{"compound": "C1 Cd2 N1 Ni6 (001) surface", "space_group": "P4/mmm", "system": "treated as non-magnetic", "method": "r2SCAN", "γ_surf [J m-2]": 1.42}
{"compound": "Rh1 Zr1 (131) surface", "space_group": "Cmcm", "method": "r2SCAN", "γ_surf [J m-2]": 1.73}
{"compound": "O15 Sc16 (10-14) surface", "space_group": "R-3m", "method": "r2SCAN+rVV10", "γ_surf [J m-2]": 1.33}
{"compound": "Cu2 Mg1 S4 Si1 (001) surface", "space_group": "I-42m", "method": "r2SCAN+rVV10", "γ_surf [J m-2]": 0.59}
{"compound": "Hf1 N1 Zr4 (11-3) surface", "space_group": "C2/c", "method": "r2SCAN", "γ_surf [J m-2]": 2.01}
{"compound": "Ag2 Hg1 Se3 Sn1 Te1 (110) surface", "space_group": "Cm", "method": "r2SCAN", "γ_surf [J m-2]": 0.24}
{"compound": "Cd1 Ge2 Ho2 (301) surface", "space_group": "P4/mbm", "method": "r2SCAN", "γ_surf [J m-2]": 1.22}
{"compound": "Ag2 Mg1 Si1 Te4 (001) surface", "space_group": "I-42m", "method": "r2SCAN+rVV10", "remark": "may be polar", "γ_surf [J m-2]": 0.87}
{"compound": "Ag1 Cu7 Ga8 O16 (130) surface", "space_group": "C2/m", "method": "r2SCAN", "γ_surf [J m-2]": 0.97}
{"compound": "C1 Ge11 N16 (100) surface", "space_group": "Pm", "method": "r2SCAN", "γ_surf [J m-2]": 1.19}
{"compound": "Nb14 S5 (201) surface", "space_group": "Pnma", "method": "PBEsol", "γ_surf [J m-2]": 1.95}
{"compound": "Dy1 Li3 Pd8 Sn4 (210) surface", "space_group": "Pm-3m", "method": "r2SCAN", "γ_surf [J m-2]": 1.09}
{"compound": "Mg1 O6 Pa2 (031) surface", "space_group": "Immm", "method": "r2SCAN", "γ_surf [J m-2]": 0.94}
{"compound": "Cu2 Hg1 S2 Sn1 Te2 (010) surface", "space_group": "Fmm2", "method": "r2SCAN+rVV10", "γ_surf [J m-2]": 0.42}
{"compound": "Al7 Pd4 Y3 (112) surface", "space_group": "C2/m", "method": "r2SCAN+rVV10", "γ_surf [J m-2]": 1.50}
{"compound": "In2 Tm13 (20-1) surface", "space_group": "C2/m", "method": "r2SCAN", "γ_surf [J m-2]": 1.12}
{"compound": "V2MoRe", "space_group": "Fm-3m", "system": "(331) surface", "method": "r2SCAN", "γ_surf [J m-2]": 3.47}
{"compound": "Se3 Sr1 (100) surface", "space_group": "P-421m", "method": "r2SCAN", "γ_surf [J m-2]": 0.33}
{"compound": "N2 O1 Ti2 (111) surface", "space_group": "P1", "method": "r2SCAN", "γ_surf [J m-2]": 1.23}
{"compound": "B6 O13 Zn4 (110) surface", "space_group": "I-43m", "method": "r2SCAN", "remark": "may be polar", "γ_surf [J m-2]": 1.65}
{"compound": "Se4 Te1 Zn5 (130) surface", "space_group": "I-4", "method": "r2SCAN", "γ_surf [J m-2]": 0.53}
{"compound": "Hf1 Ni1 P1 Zr1 (10-1) surface", "space_group": "P21/m", "system": "treated as non-magnetic", "method": "r2SCAN", "γ_surf [J m-2]": 1.86}
{"compound": "Al10 Co1 Rh3 (0001) surface", "space_group": "P63/mmc", "system": "treated as non-magnetic", "method": "r2SCAN", "γ_surf [J m-2]": 1.54}
{"compound": "Co1 Cu2 O6 Te1 (101) surface", "space_group": "I212121", "method": "r2SCAN+U", "γ_surf [J m-2]": 1.04}